Calculated properties

RPA@PBEsol//r²SCAN+rVV10 gives the reaction HCl(g) → HCl(surface, split or whole) on hydroxylated α-Al2O3(0001) with 15.3 bridging OH/nm², after adsorption of 1.5 HCl/nm² (1.37 nm² cell) (remark: not checked against measurements) a mean energy of reaction for building up this coverage from zero of -0.62 eV.